First-principles data

formula	symmetry	case	method	Seebeck coefficient (1e+18 cm⁻³ doping, 600 K) [μV/K]	Seebeck coefficient (1e+19 cm⁻³ doping, 600 K) [μV/K]	Seebeck coefficient (1e+20 cm⁻³ doping, 600 K) [μV/K]	Seebeck coefficient (1e+21 cm⁻³ doping, 600 K) [μV/K]
MgInGaF6	P312	holes	r2SCAN + spin-orbit coupling	719	521	326	150
AgH3C5O3S	P-1	holes	HSE06 + spin-orbit coupling	758	559	360	157